First-principles data

crystal; symmetry; case; functional; remark; result
gaseous Ru(EtCp)(CO)2⁻; -; singlet, anion of: dicarbonyl(ethylcyclopentadienyl)ruthenium; ωB97X-D3(BJ); -; "Hirshfeld partial charge on ruthenium 0.13 e; stockholder (Hirshfeld) charge on the ethylcyclopentadienyl ligand -0.48 e; net charge on each carbonyl ligand from Hirshfeld population analysis -0.33 e"
gas-phase reaction Al(C2H5)2(CH3) → Al(C2H5)(CH2)(CH3) + CH3; -; -; a collision-limit estimate on r2SCAN-D4//PBE0-D3(BJ) with Lindemann falloff; not checked against measurements; log10 of the upper limit to the rate constant in s⁻¹ at 300 °C in 100 Pa of N₂ -9.1
bare ruthenium(0001); -; full inhibitor layer of butanethiol (bound by BuSH → C4H9S* + ½ H2), 1.57 nm² slab cell, inhibitor loading 5.7 molecules/nm²; r2SCAN+rVV10; this method missed its lab check on layers' densities and losses; "average reaction energy per molecule -2.42 eV; energy change on re-adsorption of the most loosely bound inhibitor molecule -2.11 eV"
a Si dangling bond (backed by three O) near the interface of SiO2 on Si(110); -; 4.3 Å into the amorphous SiO2 from interface 2; HISS; "one site in one model; the same calculation in HSE06 missed its lab check"; effective correlation energy U for defect charge q = 0 1.32 eV
clean (101) facet of anatase-phase TiO₂; -; ordered monolayer of the carboxylic acid C12H24O2 (R-COOH → RCOO* + H*, R = undecyl, H* on a surface anion); BEEF-vdW on rev-vdW-DF2 geometries; "not checked against measurements; a small difference, which magnifies errors"; "energy change per molecule added on taking the packing density from 2.58 to 3.45 per nm² (negative if energy is released) -1.7 eV; energy change per molecule added on taking the packing density from 3.45 to 5.17 per nm² (negative if energy is released) -0.9 eV"
SiO₂ on the polar planes of GaN; -; "Ga atom (bonded to 3 N at 1.97 to 2.12 Å and 1 Ga at 2.63 Å; 1.8 Å from the defect's centre; 6.2 Å into the GaN from the interface at the Ga face (0001) of GaN) at an N vacancy (charge -1; 5.9 Å into the GaN from the interface at the N face (000-1) of GaN) in a stack"; r2SCAN ΔSCF on HSE06 geometries; "atoms' shifts narrowly missed their lab check; one small model of the interface"; Ga 2p binding energy minus its average over interior sites of the GaN without the defect -0.75 eV
the gas-phase dissociative electron attachment e⁻ + InMe2(AsH3) → InMe2⁻ + AsH3; -; -; PBE0-D3(BJ)//ωB97X-D3(BJ); not checked against measurements; thermodynamic energy threshold E_thr at 0 K -0.94 eV
NiAl; Pm3̄m, no. 221; freestanding 1.07 nm (111) film, thickness 13 atomic layers, two Al-terminated surfaces, T = 300 K, I ∥ [101̄]; r2SCAN meta-GGA; not checked against measurements; "ballistic conductance per unit width 9.43 G₀/nm; specific ballistic conductance G_b/A 0.680 ×10¹⁵ S/m²; Sharvin conductance per unit area relative to the bulk value 0.662; σ/σ_bulk (same constant τ) 0.675"
L12 LaPd3; Pm-3m; -; r2SCAN + Boltzmann transport with electron-phonon scattering; this method missed its lab check; "phonon contribution to the electrical resistivity at 295 K 7.71 uOhm cm; electron mean free path at 295 K, ρλ/ρ_ph 24.5 nm"
Nb-doped 180° (010) domain wall (Nb on the Hf site) in the polar orthorhombic Pca2_1 phase of HfO₂; -; locally Pbca boundary, tetragonal motif reversed, polar layers not offset, defect with charge +1 at (0, 0, 0) in the paraelectric parent cell, 53 Å² of boundary per defect; r2SCAN on r2SCAN+rVV10 geometries; "not checked against measurements; uncorrected for its images' field, which can attract the wall"; "binding energy between defect and domain wall, E_b > 0 for attraction -0.006 eV; magnitude of ΔE between the domains on either side of the wall 0.000 eV"
α-quartz SiO2(0001) with 9.7 geminal silanols per nm²; -; "surface O atom (bonded to Si, and to Si of the adsorbate; accepting an H bond from O; 0.1 Å above the adsorbate-free surface's top heavy atom) beside the adsorbed product of the step O-H* + SiMe3(NMe2) → O-SiMe3* + HNMe2, coverage 0.70 per nm²"; r2SCAN on r2SCAN+rVV10 geometries; the product may have lower forms; "ground-state Bader charge of O -1.62 e; net Bader charge of the core-ionized oxygen atom, core-hole charge included -0.92 e"
gaseous Al(CH2tBu)Cl2; -; name: dichloro(neopentyl)aluminium; ωB97X-D3(BJ); -; zero-point vibrational energy 4.178 eV
ScAl7N8; Cm; interstitial As, an ordered alloy; DD-RSH-CAM; "a lower state may be missing; this method missed its lab check on levels"; "ZPL energy for electron capture by the +1 charge state 3.28 eV; structural relaxation energy after a defect of charge +1 captures an electron 0.74 eV; mean phonon energy ħω for electron capture at q = +1 85 meV; lower bound on the HR factor for electron capture at charge +1 8.7; classical ΔE_b for nonradiative electron capture at charge +1 2.17 eV; luminescence band maximum for radiative capture of an electron by the defect with charge +1 2.54 eV"
a single Mg adatom at a close-packed step of Mo(110); -; -; r2SCAN+rVV10; the slab's magnetism may be an artefact; "nearest-neighbour distance to Mo at the foot of the step 2.80 angstrom; AIM atomic charge at the step's foot 1.24 e; Hirshfeld spin moment, absolute value, at the step's foot 0.00 μ_B"
oxygen vacancy (V_O) in amorphous indium gallium zinc oxide with In:Ga:Zn = 10:1:1; -; averaged across sites, E_F at the CBM, relative to half the O₂ energy; r2SCAN meta-GGA; "a learned potential made the glass; not checked against measurements"; E_form, charge state +2 2.11 eV
NiSi2; Fm-3m; free-standing 1.24 nm thick (111) film, 12 atomic layers, both faces Si-terminated and cut 0.78 Å above the next Ni layer, with 8 O atoms/nm² adsorbed in an ordered layer on the top face; r2SCAN meta-GGA; -; "separation of atomic planes 1 and 2 from the top after relaxation 0.762 angstrom; separation of atomic planes 2 and 3 from the top after relaxation 0.814 angstrom; separation of atomic planes 3 and 4 from the top after relaxation 1.506 angstrom"
gas-phase reaction Co(Me-amd)2 → Co(Me-amd) + Me-amd; -; Me-amd: N,N'-dimethylacetamidinate; rev-vdW-DF2//PBE0-D3(BJ); "not checked against measurements; a ground state's spin is unsure"; Δ_rH(298 K) 349.1 kJ/mol
hydroxylated (010) face of beta-Ga₂O₃, bearing 5.8 terminal and 5.8 bridging OH per square nanometer, onto which 1.5 HCl per square nanometer have been adsorbed; -; surface area of 1.37 nm² per cell; r2SCAN+rVV10; -; "average Bader charge, before surface modification, on surface O atoms that receive 1 added H -1.27 e; final-state mean Bader charge of surface oxygen bonded to 1 added H -1.24 e"
amorphous In-Ga oxide (In:Ga = 3:1); -; "O atom (bonded to 4 In; 3.37 Å from the defect) at interstitial H (charge +1; as a hydroxyl; nearest metals In at 2.6 Å, In at 2.7 Å, In at 2.8 Å, In at 2.9 Å and In at 3.0 Å)"; r2SCAN meta-GGA; "such values missed their lab check; a learned potential made the glass; includes a lasting rearrangement of the glass"; "¹⁷O quadrupolar coupling constant C_Q -1.94 MHz; asymmetry parameter η of the electric field gradient tensor 0.43"
surface reaction Rh(CH₂CHCH₂)₃_ads → Rh(CH₂CHCH₂)₂_ads + CH₂CHCH₂_ads on Rh(111) with an O precoverage of 10.2 × 10¹⁴ atoms/cm²; -; in-plane cell area 1.57 nm²; harmonic transition-state theory on optB88-vdW//rev-vdW-DF2; "the same calculation in rev-vdW-DF2 missed its lab check on clean surfaces' barriers; the path may rise further; any barrier to entering the layer is left out; only an estimate, as no saddle converged; may be too fast, as any rise to the separated fragments isn't counted"; log10(s_r) at 300 °C, with s_r the reactive sticking coefficient without blocking by the layer 0.0
gaseous HfCl3(OSiMe3)⁺; -; doublet, cation of: trichloro(trimethylsiloxo)hafnium; ωB97X-D3(BJ); -; widest angle at hafnium between Hf–Cl and Hf–O bonds 108 °
clean C54-TiSi₂(001) slab; -; "surface Si atom (bonded to H, 2 Si and 4 Ti; level with the adsorbate-free surface's top heavy atom) beside reacted PH3 (split into PH2 (on Si and Ti) and H (on Si and Ti)), coverage 0.64 × 10¹⁴ cm⁻²"; RPBE ΔSCF on r2SCAN+rVV10 geometries; "its lab check passed, but had no case like this; the thin slab distorts; the surface is metastable, as it has a lower form; other products may be lower"; "binding energy of the Si 2p3/2 photoemission line (zero at the Fermi level, calibrated using one measured line) 99.51 eV; Si 2p3/2 BE shift from the substrate signal 0.44 eV"
polar Pca2₁ HfO₂ containing La on 6.25% of cation sites together with compensating O-site vacancies on 1.56% of O sites; -; stress-free, one Hf₃₀La₂O₆₃ SQS, homogeneous ferroelectric reversal, oxygen shifting across the cation planes via the Pbcm phase; r2SCAN+rVV10; not checked against measurements; "polarisation switching barrier 153.4 meV per formula unit; energy offset of the reversed-polarization state from the starting state, without dopant migration 6.0 meV per formula unit; half of the polarisation reversal 2P_s along the c-axis 66.2 μC/cm2"
slab model of the monoclinic ZrO₂ (110) surface (P21/c, free-standing, 8 cation layers); -; with 1 adsorbed HCl per face in a 39 Å² surface unit cell; r2SCAN+rVV10; "not checked against measurements; sensitive to the arrangement of H; the k-mesh can miss a band edge"; E_ea relative to the bulk conduction-band edge (mean of both sides) 4.00 eV